Simulation summary

Task: estimate the r2SCAN+D3, under hydrostatic pressure result for orthorhombic GdFeO₃.
Answer: bulk modulus K 194 GPa
Experimentally, it has a bulk modulus of 182 GPa (GdFeO3-type perovskite, isothermal, from high-pressure compression).

Task: estimate the OFR2 result for B20 CoSi in P2₁3, #198.
Answer: a-axis length 4.384 Å
In experiments on it, a = 4.444 Å (B20).